Calculated properties

## MgInH5 (Immm)
DFT-PBEsol results
strong-absorption edge at α = 10 × 10⁴ cm⁻¹: 3.003 eV
589 nm reflectivity: 19.28 %
refractive index at 589 nm: 2.566
extinction coefficient k at 589 nm: 0.000
refractive index at 193 nm: 1.583
extinction coefficient k at 193 nm: 1.885

## Cd5Mg3S7Te (Cm)
DFT-r2SCAN results
strong-absorption edge at α = 10 × 10⁴ cm⁻¹: 3.525 eV
589 nm reflectivity: 18.02 %
refractive index at 589 nm: 2.473
extinction coefficient k at 589 nm: 0.063
refractive index at 193 nm: 2.316
extinction coefficient k at 193 nm: 1.367

## Y3GaO6 (Cmc21), at 10 GPa
DD-RSH-CAM results
strong-absorption edge at α = 10 × 10⁴ cm⁻¹: 7.683 eV
589 nm reflectivity: 8.794 %
refractive index at 589 nm: 1.843
extinction coefficient k at 589 nm: 0.000
refractive index at 193 nm: 2.081
extinction coefficient k at 193 nm: 0.000

## Na3CrH6 (C2/m), (001)-plane biaxial strain: -1.5%
DFT-r2SCAN results
strong-absorption edge at α = 10 × 10⁴ cm⁻¹: 4.268 eV
589 nm reflectivity: 9.803 %
refractive index at 589 nm: 1.912
extinction coefficient k at 589 nm: 0.000
refractive index at 193 nm: 1.654
extinction coefficient k at 193 nm: 0.971

## pyrite-type GeN2 (Pa-3), -1% uniaxial strain along [111]
r2SCANh results
strong-absorption edge at α = 10 × 10⁴ cm⁻¹: 4.868 eV
589 nm reflectivity: 18.16 %
refractive index at 589 nm: 2.485
extinction coefficient k at 589 nm: 0.000
refractive index at 193 nm: 3.202
extinction coefficient k at 193 nm: 0.508

## CaIrO3-type magnesium metagermanate
DFT-PBEsol results
strong-absorption edge at α = 10 × 10⁴ cm⁻¹: 4.404 eV
589 nm reflectivity: 12.22 %
refractive index at 589 nm: 2.075
extinction coefficient k at 589 nm: 0.000
refractive index at 193 nm: 2.347
extinction coefficient k at 193 nm: 0.395
experimental value: MgGeO3 (phase not stated): refractive index = 1.755 (at 589 nm, middle principal value)

## cubic zinc dioxide, +3% strain along the [110] axis, no transverse cell relaxation
DD-PBE0 results
strong-absorption edge at α = 10 × 10⁴ cm⁻¹: 5.205 eV
589 nm reflectivity: 8.434 %
refractive index at 589 nm: 1.819
extinction coefficient k at 589 nm: 0.000
refractive index at 193 nm: 1.991
extinction coefficient k at 193 nm: 0.275

## ditantalum pentoxide (C2/m), [001]–[010] shear strain: +1.5%
DFT-PBEsol results
strong-absorption edge at α = 10 × 10⁴ cm⁻¹: 3.751 eV
589 nm reflectivity: 12.98 %
refractive index at 589 nm: 2.126
extinction coefficient k at 589 nm: 0.000
refractive index at 193 nm: 1.922
extinction coefficient k at 193 nm: 1.259
experimental value: unstrained Ta2O5 (phase not stated): refractive index = 2.24 (single crystal, at 514.5 nm)

## Ag4C4N4Te3S (Pm), (001)-plane biaxial strain: +1.5%
GW (G₀W₀@HSE06) results
strong-absorption edge at α = 10 × 10⁴ cm⁻¹: 3.985 eV
589 nm reflectivity: 12.51 %
refractive index at 589 nm: 2.095
refractive index at 193 nm: 2.205
extinction coefficient k at 193 nm: 1.463

## Ga2SiSe (I-42d), [100]–[001] shear strain: +3%
DFT-PBEsol results
strong-absorption edge at α = 10 × 10⁴ cm⁻¹: 1.667 eV
589 nm reflectivity: 43.93 %
refractive index at 589 nm: 4.223
extinction coefficient k at 589 nm: 1.687
refractive index at 193 nm: 1.018
extinction coefficient k at 193 nm: 2.463

## SrCuSeF (P4/nmm), +1.5% biaxial strain in the (001) plane
DFT-HSE06 results
strong-absorption edge at α = 10 × 10⁴ cm⁻¹: 3.477 eV
589 nm reflectivity: 17.35 %
refractive index at 589 nm: 2.428
extinction coefficient k at 589 nm: 0.000
refractive index at 193 nm: 2.086
extinction coefficient k at 193 nm: 1.169

## Li2AgF3 (P-3m1), external pressure of 1.5 GPa
DFT (LDA) results
strong-absorption edge at α = 10 × 10⁴ cm⁻¹: 3.671 eV
589 nm reflectivity: 9.717 %
refractive index at 589 nm: 1.906
extinction coefficient k at 589 nm: 0.001
refractive index at 193 nm: 1.347
extinction coefficient k at 193 nm: 0.545

## LaF3 (P63/mmc)
QSGW results
strong-absorption edge at α = 10 × 10⁴ cm⁻¹: 13.11 eV
589 nm reflectivity: 4.394 %
refractive index at 589 nm: 1.530
extinction coefficient k at 589 nm: 0.000
refractive index at 193 nm: 1.581
extinction coefficient k at 193 nm: 0.000
experimental value: LaF3 (tysonite, P-3c1): refractive index = 1.6 (single crystal)

## Ba2CuInO3S (P4/nmm), [110]–[001] shear strain: +4.5%
MN15 results
strong-absorption edge at α = 10 × 10⁴ cm⁻¹: 5.126 eV
589 nm reflectivity: 12.45 %
refractive index at 589 nm: 2.090
extinction coefficient k at 589 nm: 0.000
refractive index at 193 nm: 2.295
extinction coefficient k at 193 nm: 0.594

## LaLu2TaO7 (Cmcm), (001)-plane biaxial strain: +0.75%
DFT-PBEsol results
strong-absorption edge at α = 10 × 10⁴ cm⁻¹: 4.191 eV
589 nm reflectivity: 15.88 %
refractive index at 589 nm: 2.325
extinction coefficient k at 589 nm: 0.000
refractive index at 193 nm: 2.226
extinction coefficient k at 193 nm: 1.004

## KNaZnCdSbP (P3m1)
GW (G₀W₀@HSE06) results
strong-absorption edge at α = 10 × 10⁴ cm⁻¹: 2.115 eV
589 nm reflectivity: 30.39 %
refractive index at 589 nm: 3.389
extinction coefficient k at 589 nm: 0.459
refractive index at 193 nm: 1.157
extinction coefficient k at 193 nm: 1.576

## CdBeTiSe4 (I-4)
DFT-r2SCAN results
strong-absorption edge at α = 10 × 10⁴ cm⁻¹: 2.177 eV
589 nm reflectivity: 32.62 %
refractive index at 589 nm: 3.639
extinction coefficient k at 589 nm: 0.283
refractive index at 193 nm: 1.951
extinction coefficient k at 193 nm: 0.986

## B4NPAs2 (P-4m2)
TASK results
strong-absorption edge at α = 10 × 10⁴ cm⁻¹: 3.796 eV
589 nm reflectivity: 24.79 %
refractive index at 589 nm: 2.978
extinction coefficient k at 589 nm: 0.115
refractive index at 193 nm: 4.098
extinction coefficient k at 193 nm: 1.511

## HgSnSeTe (P6_3mc), external pressure of 4.5 GPa
TASK results
strong-absorption edge at α = 10 × 10⁴ cm⁻¹: 1.745 eV
589 nm reflectivity: 40.16 %
refractive index at 589 nm: 3.862
extinction coefficient k at 589 nm: 1.475
refractive index at 193 nm: 1.899
extinction coefficient k at 193 nm: 1.686

## Cu2GeSSe2 (Cmc2_1)
rVV10 results
strong-absorption edge at α = 10 × 10⁴ cm⁻¹: 0.940 eV
589 nm reflectivity: 34.83 %
refractive index at 589 nm: 3.150
extinction coefficient k at 589 nm: 1.452
refractive index at 193 nm: 2.281
extinction coefficient k at 193 nm: 1.832

## Rb2KNb3O9 (P3m1), at 12 GPa
OFR2 results
strong-absorption edge at α = 10 × 10⁴ cm⁻¹: 2.903 eV
589 nm reflectivity: 21.17 %
refractive index at 589 nm: 2.704
extinction coefficient k at 589 nm: 0.000
refractive index at 193 nm: 1.204
extinction coefficient k at 193 nm: 0.295

## Mg6Cd2Zn4Te3Se9 (Pm)
PBE0 results
strong-absorption edge at α = 10 × 10⁴ cm⁻¹: 4.014 eV
589 nm reflectivity: 17.46 %
refractive index at 589 nm: 2.436
extinction coefficient k at 589 nm: 0.001
refractive index at 193 nm: 2.942
extinction coefficient k at 193 nm: 1.702

## Sn3Cl2Br4 (P-3m1)
DFT-HSE06 results
strong-absorption edge at α = 10 × 10⁴ cm⁻¹: 3.827 eV
589 nm reflectivity: 16.45 %
refractive index at 589 nm: 2.365
extinction coefficient k at 589 nm: 0.000
refractive index at 193 nm: 1.878
extinction coefficient k at 193 nm: 1.881

## LiSbS2 (Pnma)
r2SCAN+D3(BJ) results
strong-absorption edge at α = 10 × 10⁴ cm⁻¹: 2.389 eV
589 nm reflectivity: 30.58 %
refractive index at 589 nm: 3.471
extinction coefficient k at 589 nm: 0.096
refractive index at 193 nm: 1.448
extinction coefficient k at 193 nm: 1.718